Ge2Te2Se (Cmc21) / r²SCAN+rVV10 / net moment: 0.00 μB per atom
NbRhSi (Pnma) / r²SCAN / energy of formation: -0.93 eV per atom
Ti3B8O6N8 (P-3), neutral missing nitrogen atom, N-rich chemical potentials / r²SCAN / defect formation energy: 6.76 eV
TlNbSe2 (P-6m2) / r²SCAN+rVV10 / density: 7.67 g/cm³ / cohesive energy: 4.45 eV/atom / states at Fermi level: 0.484 per eV per atom